We ran r²SCAN on B4O7Sr (space group Pmn21) and found that its frequency of the strongest IR mode is 1012 cm-1, its intensity of the strongest infrared line is 1708 km/mol, its sum of infrared (IR) band intensities is 11781 km/mol and its highest polar longitudinal optical phonon frequency is 1347 cm-1.
When BaCoOS (space group Cmcm) is calculated with r²SCAN and HSE06, the frequency of the strongest IR mode is 467 cm-1, the intensity of the strongest infrared line is 860 km/mol, the sum of infrared (IR) band intensities is 2272 km/mol and the highest polar longitudinal optical phonon frequency is 644 cm-1.
We ran r²SCAN and HSE06 on CuF6Ge (space group P-1) and found that its frequency of the strongest IR mode is 565 cm-1, its intensity of the strongest infrared line is 495 km/mol, its sum of infrared (IR) band intensities is 2085 km/mol and its highest polar longitudinal optical phonon frequency is 725 cm-1.
When Au2Ga2S3Se (space group C2) is calculated with r²SCAN, the frequency of the strongest IR mode is 293 cm-1, the intensity of the strongest infrared line is 329 km/mol, the sum of infrared (IR) band intensities is 1815 km/mol and the highest polar longitudinal optical phonon frequency is 384 cm-1.
We ran r²SCAN on BaH3NaPd (space group P63/mmc) and found that its frequency of the strongest IR mode is 279 cm-1, its intensity of the strongest infrared line is 1678 km/mol, its sum of infrared (IR) band intensities is 3974 km/mol and its highest polar longitudinal optical phonon frequency is 1424 cm-1.
When Bi2O6ScY (space group R3) is calculated with r²SCAN, the frequency of the strongest IR mode is 228 cm-1, the intensity of the strongest infrared line is 2055 km/mol, the sum of infrared (IR) band intensities is 10910 km/mol and the highest polar longitudinal optical phonon frequency is 636 cm-1.
We ran r²SCAN on MgBeSi2As4 (space group I-4) and found that its frequency of the strongest IR mode is 437 cm-1, its intensity of the strongest infrared line is 992 km/mol, its sum of infrared (IR) band intensities is 2474 km/mol and its highest polar longitudinal optical phonon frequency is 482 cm-1.
We ran r²SCAN on O5Se2Y2Zr2 (space group I4/mmm) and found that its frequency of the strongest IR mode is 563 cm-1, its intensity of the strongest infrared line is 4068 km/mol, its sum of infrared (IR) band intensities is 13799 km/mol and its highest polar longitudinal optical phonon frequency is 940 cm-1.